First-principles data

Crystal; Symmetry; Case; Theory; Remark; Maximum binding energy among the configurations examined (attraction positive) [eV]
Cu; Fm-3m; Ag_Cu + N_i defect complex, 108-atom host supercell; RPBE on rescaled r2SCAN geometries; not checked against measurements; 0.076